According to PBE0, RbSnBr₃ (rubidium tin bromide) (Pm3̄m) ((111) in-plane biaxial strain of -1%) has a calculated direct gap E_g,dir of 2.087 eV.
At the GGA-PBE level, Mn₂PdZn (P4/mmm) shows a V/N of 14.6 Å^3/atom.
According to GGA-PBE, GdAuIn (P6̄2m) (sheared by +4.5% between the [112̄0] and [0001] axes) has a largest atomic spin magnetic moment of 6.788 μB, a strain-induced change in total energy of 7.626 meV per atom and a shear stress component of 2.265 GPa.
At the optB88-vdW level, AgAl₅Te₈ (F4̄3m) (remark: doubtful: it includes the strain energy of another functional's geometry) shows a ΔH_f of -0.38 eV/atom.
According to PET-OMAD-S (machine-learned potential), ordered Sc₀.₈₇₅In₀.₁₂₅N (C2/m) has a V/N of 11.3 Å^3/atom.
At the GGA-PBEsol level, PbCaSb4O12 (P-31m) shows a m_e* of 0.39 mₑ.
According to GGA-PBE, TiVW₂ (P2/m) has a mass per unit volume of 12.49 g/cm3, a mean nearest-neighbour distance of 2.661 Å, a lattice parameter a of 5.192 Å, a cell length b of 4.403 Å, a c of 5.504 Å and a conventional unit cell angle β of 99.81 °.
According to GGA-PBEsol, Ba₂TiTaO₆ (P4/mmm) has a C33 of 320.4 GPa and a C44 of 104.4 GPa.